| Crystal | Symmetry | Case | Theory | Remark | Result |
|---|---|---|---|---|---|
| Mg3YZn3 (0001) surface | No. 176 | slab thickness = 6.8 Å | DFT (r2SCAN) | - | DOS within ~0.2 eV of E_F 0.608 states/eV per atom |
| YNiZn3 (010) surface | No. 11 | slab thickness = 8.0 Å | vdW-DF | - | DOS within ~0.2 eV of E_F 0.574 states/eV per atom |
| La3RuIn | No. 194 | - | hybrid DFT (HSE06) | - | DOS within ~0.2 eV of E_F 0.400 states/eV per atom |
| HfPd3 (0001) surface | No. 166 | slab thickness = 18.3 Å | r2SCAN+D3(BJ) | - | DOS within ~0.2 eV of E_F 0.134 states/eV per atom |
| Y6AsN2S2 (110) surface | No. 12 | slab thickness = 15.9 Å | DFT (r2SCAN) | - | DOS within ~0.2 eV of E_F 0.422 states/eV per atom |
| YCuSi (11-20) surface | No. 187 | slab thickness = 8.1 Å | r2SCAN+SOC | - | DOS within ~0.2 eV of E_F 0.515 states/eV per atom |
| AgCu2 (110) surface | No. 139 | slab thickness = 9.6 Å | WC | - | DOS within ~0.2 eV of E_F 0.268 states/eV per atom |
| Mg3La2Pd2 (100) surface | No. 12 | slab thickness = 14.4 Å | hybrid DFT (HSE06) | - | DOS within ~0.2 eV of E_F 0.536 states/eV per atom |
| NbCoNiAl (110) surface | No. 216 | slab thickness = 6.3 Å | hybrid DFT (HSE06) | - | DOS within ~0.2 eV of E_F 0.355 states/eV per atom; spin polarization around the Fermi energy 59.47 %; largest local magnetic moment (spin contribution) 1.793 Bohr magnetons |
| NiSe (110) surface | No. 136 | slab thickness = 9.1 Å | DFT (PBEsol) | - | DOS within ~0.2 eV of E_F 0.868 states/eV per atom |
| Zr2TaSe6 | No. 148 | - | r2SCAN+rVV10+SOC | doubtful: the average over energy may be far from the value at the Fermi level itself, and can even change the other way | DOS within ~0.2 eV of E_F 0.400 states/eV per atom |
| TaFeTe2 | No. 156 | atomically thin sheet, 1L | r2SCAN+D3(BJ) | - | DOS within ~0.2 eV of E_F 0.204 states/eV per atom; spin polarization around the Fermi energy -99.35 %; largest local magnetic moment (spin contribution) 1.491 Bohr magnetons |
| Ir2Pt | - | (010)-oriented film, ca. 12 Å thick, outermost iridium exchanged for rhodium | TM | - | DOS within ~0.2 eV of E_F 1.155 states/eV per atom |
| AuZnGe | F-43m | (110) surface, 6.4 Å film | r2SCAN+SOC | - | DOS within ~0.2 eV of E_F 0.304 states/eV per atom |
| YZrGe | - | (100)-oriented film, thickness: approx. 8 Å, indexing: ordered cell | hybrid DFT (HSE06) | - | DOS within ~0.2 eV of E_F 0.721 states/eV per atom |
| Mn2Fe (001) surface | No. 15 | slab thickness = 9.8 Å | vdW-DF3-opt1 | - | DOS within ~0.2 eV of E_F 1.290 states/eV per atom |